First-principles data

r²SCAN+U predicts that ZnFeF5 in P-1 has an electron DOS effective mass of 31 m_e, an effective density of states in the conduction band at 300 K of 4.3e+21 cm^-3, an energy separation to the next conduction band of the same spin of 0.06 eV, a mh* of 2.4 m_e, a density of states effective mass of holes of 3.6 m_e and an effective valence band density of states (300 K) of 1.7e+20 cm^-3.

r²SCAN predicts that monoclinic BaTe3O7 in P21/c, #14 has an electron DOS effective mass of 4.2 m_e, an effective density of states in the conduction band at 300 K of 2.1e+20 cm^-3, a gap to the next-higher conduction band of 0.00 eV, a mh* of 15 m_e, a density of states effective mass of holes of 16 m_e and an effective valence band density of states (300 K) of 1.6e+21 cm^-3.

r²SCAN+rVV10 predicts that BiHgI in C2/m has an electron DOS effective mass of 0.15 m_e, an effective density of states in the conduction band at 300 K of 1.4e+18 cm^-3, a gap to the next-higher conduction band of 1.09 eV, a mh* of 0.71 m_e, a density of states effective mass of holes of 0.98 m_e and an effective valence band density of states (300 K) of 2.5e+19 cm^-3.

r²SCAN+rVV10 predicts that tetragonal NbV3O10 in P-4m2, #115 has an electron DOS effective mass of 4.2 m_e, an effective density of states in the conduction band at 300 K of 2.1e+20 cm^-3, a gap to the next-higher conduction band of 0.74 eV, a mh* of 2.4 m_e, a density of states effective mass of holes of 2.4 m_e and an effective valence band density of states (300 K) of 9.3e+19 cm^-3.

r²SCAN+U predicts that rhombohedral LiCa3FeO6 in R-3c, #167 has an electron DOS effective mass of 7.0 m_e, an effective density of states in the conduction band at 300 K of 4.6e+20 cm^-3, an energy separation to the next conduction band of the same spin of 0.00 eV, a mh* of 3.2 m_e, a density of states effective mass of holes of 6.8 m_e and an effective valence band density of states (300 K) of 4.4e+20 cm^-3.

r²SCAN predicts that CaTa2N4 in Cmcm has an electron DOS effective mass of 0.71 m_e, an effective density of states in the conduction band at 300 K of 1.5e+19 cm^-3, a gap to the next-higher conduction band of 0.46 eV, a mh* of 0.66 m_e, a density of states effective mass of holes of 0.61 m_e and an effective valence band density of states (300 K) of 1.2e+19 cm^-3.

r²SCAN+rVV10 gives monoclinic C7H4IN in P21/c, #14 an electron DOS effective mass of 5.3 m_e, an effective density of states in the conduction band at 300 K of 3.1e+20 cm^-3, a gap to the next-higher conduction band of 0.00 eV, a mh* of 4.4 m_e, a density of states effective mass of holes of 4.5 m_e and an effective valence band density of states (300 K) of 2.4e+20 cm^-3.

r²SCAN predicts that rhombohedral Ba4Nb2TeO12 in R3m, #160 has an electron DOS effective mass of 2.1 m_e, an effective density of states in the conduction band at 300 K of 7.9e+19 cm^-3, a gap to the next-higher conduction band of 0.13 eV, a mh* of 5.1 m_e, a density of states effective mass of holes of 12 m_e and an effective valence band density of states (300 K) of 1.1e+21 cm^-3.